DFT results

Sr<sub>3</sub>Fe<sub>3</sub>N<sub>5</sub> (P-1) by r²SCAN shifted to the HSE06 gap → n (λ = 589 nm, E at 24° to b) 3.14, n(589 nm) at 40° from the a axis 3.40, n(589 nm) at 17° from c 3.59